Within r2SCAN+rVV10, a free-standing (-111) slab of monoclinic (P21/c) Hf$_{0.5}$Zr$_{0.5}$O$_2$ with 5 cation layers (Hf and Zr in alternate planes, in-plane lattice relaxed, with areas as cut, bare) (remark: not checked against measurements) is found to have a lower principal in-plane strain from the bulk's lattice (positive if tensile) of -1.44 %, a higher principal in-plane strain from the bulk's lattice (positive if tensile) of -0.35 % and an energy gained by relaxing the in-plane lattice of 8.3 meV per cation.
a slab model of the tetragonal ZrO$_2$ (001) surface (P42/nmc, free-standing, 4 cation layers) (indexed on a 3.6 × 3.6 × 5.2 Å cell, in-plane lattice relaxed, with areas as cut, bare) was studied in r2SCAN+rVV10 (remark: not checked against measurements; the film left that phase as it relaxed, and what it became depends on the search), where its lower principal in-plane strain from the bulk's lattice (positive if tensile) equals -6.72 %, its higher principal in-plane strain from the bulk's lattice (positive if tensile) equals 7.43 % and its energy gained by relaxing the in-plane lattice equals 174.7 meV per cation.